DFT results

Compound & Symmetry & Theory & Volume [Å³/atom] \\
\hline
Sc$_3$TaO & Pm$\bar{3}$m, #221 & DFT-PBEsol & 16.7 \\
Sr$_2$Ge$_4$Te$_5$S & C2/m, #12 & MACE-MPA-0 (machine-learned potential) & 29.5 \\